First-principles data

LDA predicts that CsK2InBr4 (space group I4/mmm) (at 2 GPa) has an average electron effective mass of 0.43 m₀.
r2SCAN-L gives CaCdPH (space group P63mc) (+2% biaxial strain in the (0001) plane) (remark: doubtful) an average electron effective mass of 0.52 m₀.
PBEsol predicts that K2MnO8PbV2 (space group P-3m1, #164) (remark: doubtful) has an average electron effective mass of 2.19 m₀.
rev-vdW-DF2 predicts that GeSeSnTe (space group P63mc, #186) (remark: doubtful: the gap is so narrow that the bands may be inverted) has an average electron effective mass of 0.29 m₀.
r2SCAN+rVV10 gives MoNiO6Te (space group P21212, #18) (remark: not the ground state; doubtful) an average electron effective mass of 2.22 m₀.
mTASK gives wurtzite CdTe (space group P63mc) (+3.6% shear strain between [11-20] and [1-100]) an average electron effective mass of 0.13 m₀. As measured, unstrained CdTe (F-43m) has an electron mass of 0.096 m_e (298 K, density-of-states).
r2SCAN+D4 predicts that C15H30InN3O3S3 (space group P-1, #2) (remark: doubtful) has an average electron effective mass of 5.89 m₀.
GFN1-xTB (tight binding) predicts that zinc blende GeSi (space group F-43m, #216) ([001] axis strained uniaxially by +1%) has an average electron effective mass of 0.31 m₀.
PBEsol gives FHOSr (space group P63mc, #186) an average electron effective mass of 0.48 m₀.
LDA+U gives CuNb2O6 (space group C2/m) (remark: not the ground state; doubtful) an average electron effective mass of 2.77 m₀.
AM05 gives AlCsSe2 (space group C2/c, #15) an average electron effective mass of 0.28 m₀.
mBJ predicts that Sn3P4 (space group P-43m) (remark: doubtful) has an average electron effective mass of 0.36 m₀.
HSE06 gives 2H-CuAlO2 (space group P63/mmc) an average electron effective mass of 0.67 m₀.
PBEsol gives LaInHgS3 (space group Cmcm) (-1% uniaxial strain along [100]) an average electron effective mass of 0.43 m₀.
HSE06 gives Cd2InO6Sb (space group R3, #146) an average electron effective mass of 0.21 m₀.
PBEsol predicts that CdGa4P4S (space group R3m, #160) has an average electron effective mass of 0.14 m₀.